Cu2HgSiS4 (space group I-42m); r2SCAN meta-GGA; volume 19.2 Å³ per atom